Computed values

[PBEsol] MgNi2Ga in P4/mmm, tetragonal: formation energy from the elements = -0.32 eV atom⁻¹
[HSE06] Ir2CuNi in I-4m2, tetragonal: formation energy from the elements = 0.14 eV atom⁻¹
[r2SCAN+D3(BJ)] Zn2BiSbO6 in R-3, rhombohedral: formation energy from the elements = -1.53 eV atom⁻¹
[HSE06] Sn5Si2C in Cmm2, orthorhombic: formation energy from the elements = 0.46 eV atom⁻¹
[HSE06] MnIn12 in Im-3 (remark: doubtful): formation energy from the elements = 0.01 eV atom⁻¹
[r²SCAN] ZrSnSe4 in C2/m, monoclinic (remark: doubtful: it includes the strain energy of another functional's geometry): formation energy from the elements = -0.94 eV atom⁻¹
[HSE06] CoAgNi4Ga2 in I4/mmm: formation energy from the elements = -0.16 eV atom⁻¹
[PBEsol] YAlO3 in Pmc21, orthorhombic: formation energy from the elements = -3.35 eV atom⁻¹; vs expt.: YAlO3 (perovskite, Pnma): formation enthalpy -1813.4 kJ/mol, or -3.7589 eV/atom (298 K)
[LDA] W3Rh5 in Amm2, orthorhombic (remark: doubtful: it includes the strain energy of another functional's geometry): formation energy from the elements = -0.22 eV atom⁻¹
[GAM] Hg2Cd4SeTe5 in P3m1, trigonal: formation energy from the elements = -0.29 eV atom⁻¹
[LDA] Mo2RuNi in Pmmm, orthorhombic: formation energy from the elements = 0.01 eV atom⁻¹
[MACE-MPA-0 (machine-learned potential)] CsLiCdO2 in C2/m, monoclinic: formation energy from the elements = -1.41 eV atom⁻¹
[PBEsol] Pt2Si2SO5 in Cm (remark: doubtful: it includes the strain energy of another functional's geometry): formation energy from the elements = -1.24 eV atom⁻¹
[PET-MAD-S 1.6 (machine-learned potential)] InGa5Sb6 in R3: formation energy from the elements = -0.22 eV atom⁻¹
[vdW-DF3-opt2] ordered Cs0.5Rb0.5HCl2 in I422, tetragonal: formation energy from the elements = -1.43 eV atom⁻¹
[PET-OMat-S (machine-learned potential)] Li2HgS2 in I4/mmm: formation energy from the elements = -0.79 eV atom⁻¹
[HSE06] SrCa2LaRh in P4/mmm: formation energy from the elements = -0.34 eV atom⁻¹
[r²SCAN] NaLu2NbO6 in R3, rhombohedral: formation energy from the elements = -3.27 eV atom⁻¹
[PET-OMat-S (machine-learned potential)] HfWTi2Si4 in Pm, monoclinic: formation energy from the elements = -0.58 eV atom⁻¹
[PET-OMAD-S+D3(BJ) (machine-learned potential)] ordered In0.25Ga0.75Sb in Amm2, orthorhombic: formation energy from the elements = -0.03 eV atom⁻¹
[r²SCAN] Ga2SiO5 in Pnnm, orthorhombic: formation energy from the elements = -2.42 eV atom⁻¹
[AM05] Zn2InPN4 in I-4, tetragonal: formation energy from the elements = -0.42 eV atom⁻¹
[r2SCAN+D3(BJ)] HfPt2S2Se4 in C2/m, monoclinic: formation energy from the elements = -0.86 eV atom⁻¹
[r2SCAN+D3(BJ)] LaYO2H2 in P-4m2, 2 + 2 superlattice: formation energy from the elements = -2.47 eV atom⁻¹
[r²SCAN] LaPtP in I41md, tetragonal: formation energy from the elements = -1.55 eV atom⁻¹
[HSE06] Ru2Pd4NiPtGe4 in I-42m, tetragonal: formation energy from the elements = -0.42 eV atom⁻¹
[PBEsol] ZrTa2Nb2 in C2/m: formation energy from the elements = 0.06 eV atom⁻¹
[SCAN] Ca3Se2Te in P-3m1, trigonal: formation energy from the elements = -2.13 eV atom⁻¹
[r²SCAN] ordered Mg0.25Hg0.75Se in I-42m, tetragonal: formation energy from the elements = -0.55 eV atom⁻¹
[HSE06] B2 VRu in Pm-3m, cubic: formation energy from the elements = -0.34 eV atom⁻¹
[optB86b-vdW] Ga8P7As in P3m1 (remark: doubtful: it includes the strain energy of another functional's geometry): formation energy from the elements = -0.39 eV atom⁻¹
[r2SCAN+D3(BJ)] ordered SnS0.5Se1.5 in Pmn21, orthorhombic: formation energy from the elements = -0.48 eV atom⁻¹